First-principles data

With r²SCAN+rVV10, we obtain for Fe2 K1 S2 in I4/mmm a formation energy from the elements of -0.82 eV per atom. With r2SCAN meta-GGA, we obtain for O1 Sn1 Th1 Zn1 in P4/nmm a formation energy from the elements of -1.73 eV per atom. With r²SCAN+rVV10, we obtain for Cs3Rh4P4 in P4mm a formation energy from the elements of -0.70 eV per atom. With r2SCAN meta-GGA, we obtain for O1 Pt1 Ti3 in I4/mcm a formation energy from the elements of -1.64 eV per atom. Calculations on Li2FeCrO4 in P-4m2 with r2SCAN meta-GGA yield a formation energy from the elements of -2.15 eV per atom. With r²SCAN+rVV10, we obtain for BaAgCuO4 in Amm2 a formation energy from the elements of -1.24 eV per atom. Calculations on Cl4 H1 N1 in Cm with r²SCAN+D4 yield a formation energy from the elements of 0.02 eV per atom. Calculations on Ag2 As1 O6 Ru1 in P1̄ with r2SCAN meta-GGA yield a formation energy from the elements of -0.86 eV per atom. Calculations on Ca3Ge2O4Te3 in R3m with r²SCAN+rVV10 yield a formation energy from the elements of -1.94 eV per atom. Calculations on LiI·6H2O in R-3 with r²SCAN+D3 yield a formation energy from the elements of -1.08 eV per atom. With r2SCAN meta-GGA, we obtain for Ce1 H1 Sc2 Si2 in I4/mmm a formation energy from the elements of -0.74 eV per atom. Calculations on Ni4 Sn1 Zr1 in F4̄3m with r2SCAN meta-GGA yield a formation energy from the elements of -0.36 eV per atom. Calculations on H2 La2 O4 Ti1 in Fmm2 with r²SCANh yield a formation energy from the elements of -2.74 eV per atom. Calculations on Sr2SmNbO6 in P21/c with r2SCAN meta-GGA yield a formation energy from the elements of -3.33 eV per atom. With r2SCAN meta-GGA, we obtain for Tl2Pb3Se4 in P-3m1 a formation energy from the elements of -0.60 eV per atom. Calculations on scandium vanadate in Cmcm with r2SCAN meta-GGA yield a formation energy from the elements of -3.12 eV per atom.